First-principles data

monoclinic KSbBr$_4$ (C2/m) by rev-vdW-DF2 → average volume per atom 34.8 A^3/atom
Eu2MnH6 (P-3m1) by MACE-MPA-0 (machine-learned potential) (remark: without LO-TO splitting) → top zone-centre optical mode 1321 cm-1
cubic AgRu$_7$ (Fm$\bar{3}$m) by revTPSS (remark: doubtful: it includes the strain energy of another functional's geometry) → formation energy per atom 0.37 eV atom⁻¹
tetragonal Sr$_2$BiI (P4/mmm) by PBEsol → bulk modulus B 28 GPa
orthorhombic CaCuO$_2$ (Cmmm), +1.5% uniaxial strain along [001] by r²SCAN → longest O–neighbour distance in the first coordination sphere 1.949 Å, average lateral strain -0.101 %
monoclinic Hf$_2$MnSe$_3$S$_3$ (Cm) by HSE06 (remark: doubtful: it includes the strain energy of another functional's geometry) → formation energy per atom -1.24 eV atom⁻¹
monoclinic WMo$_3$SSe$_7$ (Pm) by r2SCAN-L (remark: doubtful: it includes the strain energy of another functional's geometry) → formation energy per atom -0.71 eV atom⁻¹
tungsten vanadium sulfide WVS4 (Cmm2, no. 35) by r2SCAN+D3(BJ) → average volume per atom 17.6 A^3/atom
monoclinic LaSc$_3$As$_4$Se$_4$ (Pm) by PBEsol (remark: doubtful: it includes the strain energy of another functional's geometry) → formation energy per atom -1.35 eV atom⁻¹
orthorhombic PbBe$_3$S$_3$Se (Pmm2) by HSE06 → computed energy gap 1.08 eV
tetragonal Pd$_5$InSb (P4/mmm) by LDA (remark: doubtful: it includes the strain energy of another functional's geometry) → formation energy per atom -0.46 eV atom⁻¹
trigonal RbCrVCl$_6$ (P$\bar{3}$1c), +1.5% biaxial strain in the (0001) plane by TASK → computed energy gap 0.59 eV